First-principles data

| Formula | Space group | Functional | Result |
|---|---|---|---|
| monoclinic Y₂Ag₂Te₃S | Cm | r2SCAN+rVV10 and r2SCAN | elastic constant (C44) 29.1 GPa; elastic constant (C55) 25.7 GPa; elastic constant (C66) 19.7 GPa; elastic constant (C15) -0.6 GPa; elastic constant (C25) -0.7 GPa; elastic constant (C35) -0.8 GPa |
| monoclinic LaY₁₅O₂₄ | C2 | DFT-r2SCAN | elastic constant (C44) 74.4 GPa; elastic constant (C55) 53.0 GPa; elastic constant (C66) 68.5 GPa; elastic constant (C15) -0.3 GPa; elastic constant (C25) 0.0 GPa; elastic constant (C35) -0.1 GPa |
| tetragonal Ag₂ScAlTe₄ | I4̄ | r2SCAN+rVV10 and r2SCAN | elastic constant (C11) 54.5 GPa; elastic constant (C12) 41.7 GPa; elastic constant (C13) 43.2 GPa; elastic constant (C33) 59.3 GPa; elastic constant (C44) 12.0 GPa; elastic constant (C66) 14.8 GPa |
| orthorhombic Mg₂ZnO₃ | Cmc2₁ | DFT-r2SCAN | elastic constant (C11) 204 GPa; elastic constant (C12) 111 GPa; elastic constant (C13) 100 GPa; elastic constant (C22) 203 GPa; elastic constant (C23) 100 GPa; elastic constant (C33) 172 GPa |
| orthorhombic SrPbSiO₄ | P2₁2₁2₁ | DFT-r2SCAN | elastic constant (C11) 126 GPa; elastic constant (C12) 35.7 GPa; elastic constant (C13) 53.6 GPa; elastic constant (C22) 120 GPa; elastic constant (C23) 40.0 GPa; elastic constant (C33) 150 GPa |
| monoclinic BiS₂ | P2₁ | r2SCAN+rVV10 and r2SCAN | elastic constant (C44) 24.0 GPa; elastic constant (C55) 27.8 GPa; elastic constant (C66) 10.5 GPa; elastic constant (C15) -0.1 GPa; elastic constant (C25) 0.0 GPa; elastic constant (C35) 0.1 GPa |
| tetragonal BaCuAsS₄ | I4̄ | r2SCAN+rVV10 and r2SCAN | elastic constant (C11) 60.1 GPa; elastic constant (C12) 19.9 GPa; elastic constant (C13) 27.7 GPa; elastic constant (C33) 34.9 GPa; elastic constant (C44) 12.9 GPa; elastic constant (C66) 17.1 GPa |
| monoclinic KGdGeS₄ | P2₁ | r2SCAN+rVV10 and HSE06 | elastic constant (C11) 77.6 GPa; elastic constant (C12) 15.2 GPa; elastic constant (C13) 13.6 GPa; elastic constant (C22) 70.6 GPa; elastic constant (C23) 10.4 GPa; elastic constant (C33) 42.6 GPa |